First-principles data

[r2SCAN meta-GGA] orthorhombic NTiZr (Pmmn): B0 = 162 GPa
[r2SCAN meta-GGA] Rb2AgIn7 (P-4m2), (101) surface: specific surface energy = 0.46 J m-2